Computed values

cubic zinc-blende (F-43m) Al0.83Sc0.17N with 6.25% O on the anion sublattice and compensating cation vacancies on 2.08% of cation sites, fully relaxed, single Al39Sc8N45O3 SQS by DFT-r2SCAN (remark: not checked against measurements) → a lattice parameter 4.452 Å
Zn/Zr co-substituted wurtzite AlN with cation-site fractions of 8.33% Zn and 8.33% Zr, (0001) growth plane, -1% biaxial strain, disorder represented by a single quasi-random Al40Zn4Zr4N48 supercell by DFT (LDA) (remark: not checked against measurements) → a lattice parameter 3.115 Å, lattice parameter c 5.012 Å
Heusler Rh2CuSn [Fm-3m] by DFT-r2SCAN → unit-cell parameter a 6.1543 Å; vs experimental value: a = 6.146 Å (L21 Heusler, powder, 298 K)
planar-constrained hexagonal h-AlN with 25% of the cations replaced by Ca and 25% by Si, fully relaxed, single Al24Ca12Si12N48 SQS by DFT (LDA) (remark: not checked against measurements) → a lattice parameter 3.403 Å, lattice parameter c 4.317 Å
planar-constrained hexagonal h-GaN with 8.33% of the cations replaced by Zn and 4.17% by Nb, fully relaxed, single Ga42Zn4Nb2N48 SQS by DFT-PBEsol (remark: not checked against measurements) → a lattice parameter 3.319 Å, lattice parameter c 4.747 Å
polar orthorhombic ZrO2 (space group 29) with cation-site Ba at 3.12% and compensating O vacancies on 1.56% of the O sublattice, (001) growth plane, +2% biaxial strain, disorder represented by a single quasi-random Zr31BaO63 supercell by DFT-PBEsol (remark: not checked against measurements) → a lattice parameter 5.382 Å, b-axis length 5.154 Å, lattice parameter c 5.038 Å
rock salt Al0.83Sc0.17N with Gd on 12.5% of the cation sites, stress-free, one quasi-random Al34Sc8Gd6N48 cell by DFT-PBEsol (remark: not checked against measurements) → a lattice parameter 4.290 Å
Zn/Ti co-doped rocksalt AlN with 12.5% Zn and 12.5% Ti on the cation sites, fully relaxed, single Al36Zn6Ti6N48 SQS by DFT-PBEsol (remark: not checked against measurements) → a lattice parameter 4.108 Å
zinc blende Al0.75Sc0.25N with Zn on 18.8% of the cation sites and compensating vacancies on 6.25% of the N sites, stress-free, one quasi-random Al27Sc12Zn9N45 cell by DFT-PBEsol (remark: not checked against measurements) → a lattice parameter 4.540 Å
neodymium-doped zinc blende GaN, 16.7 at.% on the cation sublattice, fully relaxed, single Ga40Nd8N48 SQS by DFT-PBEsol (remark: not checked against measurements) → a lattice parameter 4.647 Å
wurtzite Al0.75Sc0.25N with 8.33% B on the cation sublattice, (0001) growth plane, +3% biaxial strain, disorder represented by a single quasi-random Al32Sc12B4N48 supercell by DFT-r2SCAN (remark: not checked against measurements) → a lattice parameter 3.306 Å, lattice parameter c 4.809 Å
Sr-doped rutile TiO2 with 1 Sr replacing Ti and 2 interstitial H per 8 formula units, most stable configuration found, cell and ions fully relaxed, Cm symmetry, ideal rutile axes (a ≤ b) by r²SCAN+rVV10 (remark: not checked against measurements; the rutile cell is partly reconstructed) → unit cell parameter a 4.806 Å, cell length b 5.030 Å, c 3.007 Å, volume per formula unit 35.93 Å3, maximum lattice angle deviation from 90° 8.7 degrees